Computed values

Q: What does r²SCAN on HSE06 geometries give for N at an interstitial site in ZB gallium arsenide (charge 0, spin 1/2, about C2v symmetry, nucleus: As with 4 Ga at 2.47 to 2.56 Å, 3.88 Å from the atom with the most spin, mean of 2 alike) (remark: the isotropic part lacks core polarization; in a test radical the isotropic part was over 25% off the all-electron value)?
A: The isotropic part of the ⁷⁵As hyperfine interaction is 37.9 MHz and the ⁷⁵As anisotropic HFCC (A∥ − A<sub>iso</sub>)/2 is 1.89 MHz.